DFT results

Crystal, Symmetry, Case, Theory, Volume per atom [Å³ per atom]
trigonal Bi₂Se, P-3m1, +2.4% (10-10) biaxial strain, r²SCAN, 32.4
cubic Ca₂TiPbO₆, Fm-3m, -, SevenNet-0 (machine-learned potential), 13.4